Compound; Space group; System; Method; Result
SiCN2; #31; biaxially strained by +1% in the (001) plane; r2SCAN; "maximum distance from C to its first-shell neighbors 1.569 Å; out-of-plane strain ε_⊥ for the (001) orientation -0.769 %"
PbSi3CGe3; #25; biaxially strained by +1.2% in the (100) plane; r2SCAN; "maximum distance from C to its first-shell neighbors 1.910 Å; out-of-plane strain ε_⊥ for the (100) orientation -0.500 %"
C4N6; #64; pressure: 6 GPa; r2SCAN+D3(BJ); "maximum distance from C to its first-shell neighbors 1.414 Å; volume change -21.12 %"
Si2Ge3C; #44; -; r2SCAN; maximum distance from C to its first-shell neighbors 2.135 Å
NbZr2C; Cmcm; +3% biaxial strain in the (010) plane; PBEsol; "maximum distance from C to its first-shell neighbors 2.662 Å; out-of-plane strain ε_⊥ for the (010) orientation -2.228 %"
Ge8SiC; #44; -; r2SCAN; maximum distance from C to its first-shell neighbors 2.187 Å
silicon carbide; #24; pressure: 10 GPa; r2SCAN; "maximum distance from C to its first-shell neighbors 1.600 Å; volume change -4.728 %"
silver(I) carbonate; #11; pressure: 7.5 GPa; r2SCAN; "maximum distance from C to its first-shell neighbors 1.295 Å; volume change -10.15 %"
aluminum tetraoxycarbide; #36; uniaxial [010] strain of -1%; r2SCAN; "maximum distance from C to its first-shell neighbors 1.953 Å; average transverse strain 0.264 %"
CH5NO2; #7; pressure: 1 GPa; r2SCAN+D3(BJ); "maximum distance from C to its first-shell neighbors 1.106 Å; volume change -5.224 %"
C3IN; #11; pressure: 1.5 GPa; HSE06+D3; "maximum distance from C to its first-shell neighbors 1.353 Å; volume change -15.18 %"
dicobalt carbide; #58; uniaxial [100] strain of +1.2%; r2SCAN; "maximum distance from C to its first-shell neighbors 1.887 Å; average transverse strain -0.406 %"
In2C3N6; #12; uniaxial [100] strain of +1.5%; HSE06; maximum distance from C to its first-shell neighbors 1.271 Å